Computed values

1. S substituting for Al at the Σ3 (111)[1-10] symmetric tilt grain boundary in CsCl-type RuAl, one solute atom per 0.62 nm²: RPBE (remark: not checked against measurements) segregation energy at the most stable site, relative to a substitutional site in bulk RuAl (negative = favorable segregation) -0.50 eV
2. Ru substituting for Al at the metastable form of the coincidence interface of RuAl(110) with O-terminated α-quartz SiO2(0001), interface area per antisite atom 1.26 nm², commensurate at 10:6 surface cells, 0° twist, SiO2 strains 1.1% / -1%: r²SCAN (remark: not checked against measurements; an idealized interface, with no sites tried inside the SiO2; the partner has distorted; the clean interface may be only metastable; the host has moments that may be an artifact; the interface was relaxed in a higher electronic state) segregation energy at the most stable site, relative to a substitutional site in bulk RuAl (negative = favorable segregation) -0.33 eV